Computed values

Formula	System	Method	Remark	Fermi level, counted upwards from the conduction band minimum, at which the ion takes two electrons and parts into a neutral O vacancy and a distant ion (charge +1) [eV]
F on O's site in amorphous In-Ga-Zn oxide (In:Ga:Zn = 3:1:2)	at an O site originally bonded to Ga at 1.90 Å, In at 2.04 Å, In at 2.20 Å	HSE06 (relaxed in HSE06)	a learned potential made the glass; not checked against measurements; one site in one model	0.64
Cl on O's site in amorphous In-Ga-Zn oxide (In:Ga:Zn = 5:1:6)	at an O site originally bonded to In at 2.14 Å, In at 2.20 Å, In at 2.21 Å	DFT (r2SCAN)	a learned potential made the glass; not checked against measurements; one site in one model; includes a lasting rearrangement of the glass	0.67
F on O's site in amorphous In-Ga-Zn oxide (In:Ga:Zn = 1:3:2)	at an O site originally bonded to Ga at 1.87 Å, Ga at 1.87 Å, Ga at 1.88 Å	DFT (r2SCAN)	a learned potential made the glass; not checked against measurements; one site in one model	0.62
substitutional fluorine impurity (F_O) in amorphous InGaZnO4	oxygen position formerly bound to gallium (1.86 Å), zinc (1.97 Å) and indium (2.21 Å)	hybrid DFT (HSE06)	a learned potential made the glass; not checked against measurements; one site in one model; includes a lasting rearrangement of the glass	0.60
substitutional chlorine impurity (Cl_O) in amorphous Ga2O3	O site, first coordination shell in the undefected structure: 3 Ga at 1.81, 1.87, 1.92 Å	DFT (r2SCAN)	a learned potential made the glass; not checked against measurements; one site in one model	-0.52
F on O's site in amorphous Ga-Zn oxide (Ga:Zn = 1:5)	at an O site originally bonded to Ga at 1.81 Å, Zn at 1.86 Å, Zn at 1.92 Å	DD-PBE0	a learned potential made the glass; not checked against measurements; one site in one model	-0.32
amorphous indium zinc oxide (1:1 In:Zn) with one O replaced by Cl	site: O, original coordination: 4 In (2.10, 2.14, 2.17, 2.18 Å)	DD-PBE0	a learned potential made the glass; not checked against measurements; one site in one model	0.23
a-InGaZnO (In:Ga:Zn = 1:2:1) with one O atom replaced by Cl	oxygen position formerly bound to gallium (1.85 Å), zinc (1.94 Å) and indium (2.27 Å)	HISS	a learned potential made the glass; not checked against measurements; one site in one model	0.04